DFT results

Calculations on the reaction BuSH → SBu* + H* (by S-H scission; BuSH = butanethiol) on Ru(0001), with a full layer of H in fcc hollows (1.01 nm² cell, gas at 10 Pa) with transition-state theory on optB88-vdW//r2SCAN+rVV10 (remark: r2SCAN+rVV10 missed its lab check on sticking probabilities; assumes that the H is carried off) yield a log10(r_net / s⁻¹) per site at 150 °C, competing reactions neglected of -4.6, a log10(r_net / s⁻¹) per site at 250 °C, competing reactions neglected of -3.9, a log10(r_net / s⁻¹) per site at 350 °C, competing reactions neglected of -3.4 and a log10(r_net / s⁻¹) per site at 450 °C, competing reactions neglected of -3.0.
Calculations on the etch step (*Si)SiCl3 → *SiCl + SiCl2(g) (SiCl2 leaving; once the site has reacted with 2 Cl2) on Si(100)-(2×1):Cl with one Cl on each dimer atom (1.18 nm² supercell) with r2SCAN+rVV10 (remark: not checked against measurements; includes the strain of a crowded layer) yield a ΔE_rxn before desorption of the products of 0.65 eV.
With r2SCAN+rVV10, we obtain for a top Hf atom (originally bonded to 6 F) carrying 3 Cl (the surface has 3 F fewer) on amorphous HfF4 (1.39 nm² supercell) (remark: a state may be metastable; one site of one small amorphous model) an atoms-in-molecules (AIM) Bader charge of Hf of 2.65 e, a Q_Bader(ligands, total) of -1.82 e, an outward shift of the Hf atom of 0.06 Å, a smallest bond length linking the hafnium atom to the surface of 2.04 Å and a number of surface atoms still bonded to the Hf atom of 3.
Calculations on cubic rocksalt (B1) AlN with magnesium and tin substituting 4.17% and 4.17% of the cations, respectively (zero stress, one Al44Mg2Sn2N48 special quasirandom structure (SQS)) with r²SCAN (remark: not checked against measurements) yield a cell parameter a of 4.079 Å.
With PBE0-D3(BJ)//ωB97X-D3(BJ), we obtain for dissociative attachment (e + Mo(OH) → OH⁻ + Mo, gas phase) (remark: not checked against measurements) a thermodynamic threshold energy at 0 K of 1.89 eV.
Calculations on an O atom (bonded to 2 In and 1 Ga; 3.77 Å from the defect) (the lower in coupling of 2 such) at interstitial H (charge +1; as a hydroxyl; nearest metals Ga at 2.3 Å, In at 2.7 Å, In at 2.8 Å, Ga at 2.8 Å and In at 3.0 Å) in amorphous InGaZnO4 with LAK on r2SCAN geometries (remark: such values missed their lab check; a learned potential made the glass) yield an oxygen-17 quadrupolar coupling C_Q of 5.31 MHz.
Calculations on interstitial Ru in amorphous Ga2O3 (mean of per-cell minimum-energy sites) with DD-PBE0 on r2SCAN geometries (remark: not checked against measurements; a learned potential made the glass; an electronic state is unsure) yield a charge-state transition level (+3/+1) referenced to the VBM of 3.44 eV.
With LDA, we obtain for perovskite-phase SrTiO3 with Hf occupying 1 of the Ti sites in 4 formula units ((111)-oriented film under -2% biaxial strain, space group P1, pseudocubic axes with a ≤ b ≤ c) (remark: not checked against measurements; for one orientation of the dopants) a lattice parameter along the a axis of 3.853 Å, a lattice parameter b of 3.869 Å, a c-axis lattice constant of 3.895 Å, a V per formula unit of 57.99 Å³, an average M–X–M angle between connected octahedra of 165.0 ° and a max(abs(α − 90°), abs(β − 90°), abs(γ − 90°)) of 1.7 °.
Calculations on cubic zinc-blende GaN with 25% of the cations substituted by Mg and 12.5% by Nb (zero stress, one Ga30Mg12Nb6N48 special quasirandom structure (SQS)) with r2SCAN+rVV10 (remark: not checked against measurements) yield a cell parameter a of 4.586 Å.
Calculations on the gas-phase reaction GeMe(OH)3 → GeMe(OH)2 + OH with ωB97M(2)//PBE0-D3(BJ) (remark: not checked against measurements) yield a BDE at 298 K of 452.3 kJ/mol.
Calculations on an O atom (neighbours In at 2.07 Å (which has 5 O), In at 2.09 Å (4 O), In at 2.20 Å (6 O); 2.55 Å from the defect) at an O vacancy holding one H (charge +1; as H on metal; the missing O was bonded to 3 In; nearest metals In at 2.1 Å, In at 2.2 Å, In at 2.4 Å, In at 3.1 Å and In at 3.2 Å) in In-Ga-Zn oxide (amorphous, 4:2:3 metal atomic ratio) with HSE06 ΔSCF on r2SCAN geometries (remark: not checked against measurements; a learned potential made the glass; without the cell's charged background, about 0.2 eV higher per unit of positive charge) yield an O 1s core-level shift (CLS) from the mean O binding energy in the pristine film of -0.10 eV.
Calculations on the loss of CH3O from Al(N(CH3)2)(CH3O)* to give Al(N(CH3)2)* and CH3O* on the Al-terminated (110) surface of Al3Ta with harmonic transition-state theory on rev-vdW-DF2 (remark: this method missed its lab check on barriers) yield a lg(k_fwd/s⁻¹) at 200 °C of 6.4, a lg(k_fwd/s⁻¹) at 300 °C of 7.4, a lg(k_fwd/s⁻¹) at 400 °C of 8.1 and a log10(k_rev/s⁻¹) at 300 °C, per site at unit coverages of 12.1.
With G0W0 from r2SCAN + r2SCAN relaxation energies, we obtain for a copper dopant on a zirconium site (CuZr) in ZrO2 (space group #29) (remark: less sure for a partly filled d or f shell; the host's gap may be too narrow; not converged with the cell's size; not checked against measurements) a charge-state transition level (-2/-3) referenced to the VBM of 4.19 eV.
Calculations on Mo(NH3)(CO)6* on the Mo/N-terminated β-Mo2N(001) surface with r2SCAN+rVV10//rev-vdW-DF2 (remark: the same calculation in rev-vdW-DF2 missed its lab check) yield an E_form (ref. Mo(s), CH4(g), H2O(g), NH3(g), H2(g)) of 9.71 eV.
With HSE06-D3(BJ)//r2SCAN+rVV10, we obtain for the etch step HF(g) → F (on 1 Hf) + H (on 1 O) (HF splitting its H-F bond, starting over Hf and O) on fluorinated monoclinic HfO2(001), with 7.6 bridging F per nm² (1.06 nm² supercell) (remark: not checked against measurements; the surface is metastable, as it has a lower form) an E(product) − E(separated reactants) of -1.54 eV.
Calculations on the gas-phase reaction Si(vinyl)(NMe2)3 → SiH(NMe2)3 + C2H2 with transition-state theory on ωB97M(2)//PBE0-D3(BJ) (remark: not checked against measurements) yield a log10 of the high-pressure-limit unimolecular rate constant k∞ in s⁻¹ at 200 °C of -27.5, a log10 of the high-pressure-limit unimolecular rate constant k∞ in s⁻¹ at 300 °C of -20.3 and a log10 of the high-pressure-limit unimolecular rate constant k∞ in s⁻¹ at 400 °C of -15.2.